Calculated properties

Ag diffusion in bulk Cu by RPBE (remark: the same calculation in r2SCAN missed its lab check) -> relative stability of substitutional Ag (energy above the lowest-energy Ag state there) 0.00 eV, energy of the Ag_Cu–v_Cu pair above the most favourable Ag configuration there 0.87 eV